Simulation summary

Formula  System  Method  Remark  Result
Si(001)-(2×1), bare except at the reaction site  reaction C2H5* → H* + C2H4(g) (β-hydride elimination; the group's β H atom goes to a surface Si atom that is two bonds from its site) at the two atoms of one dimer (Si-C2H5 and Si-H), periodic surface cell, 2.36 nm²  r²SCAN+rVV10  not checked against measurements; a state with two lone dangling bonds may have a lower, spin-polarized form  activation energy 1.85 eV; activation energy of the reverse reaction starting from the adsorbed products 0.53 eV; energetic span of the reaction path, desorption included (largest rise from any state to a later one) 1.88 eV
clean Si(001)-2×1  reaction BH3(g) → BH2* + H* (dissociative adsorption; BH2 goes to the Si atom and H to the P atom) at the two atoms of one dimer (bare Si and bare P), 2.36 nm² cell  r²SCAN+rVV10  this method missed its lab check on barriers; a lower path may exist  activation barrier from the adsorbed state 1.05 eV; E_TS − E(separated reactants) -0.65 eV; E_a,rev 0.52 eV
β-phase Si₃N₄ (0001) facet with areal densities [Si-H] = 6.0 nm⁻² and [NH] = 6.0 nm⁻²  reaction Si-H* + aniline → Si-NHPh* + H2, simulation cell cross-section 1.50 nm²  HSE06-D3(BJ)//r²SCAN+rVV10  r2SCAN+rVV10 missed its lab check on barriers  E_a from the adsorbed state 2.38 eV; energy of the transition state with respect to the separated reactants 1.63 eV
clean Au(111)  etch step CHF3(g) → CHF2 (on 1 Au) + F (on 2 Au) (CHF3 breaking its C-F bond), 1.16 nm^2 surface supercell  rev-vdW-DF2//r²SCAN+rVV10  not checked against measurements; a structure isn't fully relaxed  intrinsic activation energy (relative to the adsorbed reactant) 2.54 eV; E_TS − E_separated reactants 2.40 eV; reverse reaction barrier 0.95 eV; overall energy barrier (largest energy rise from any state to any later state) 2.54 eV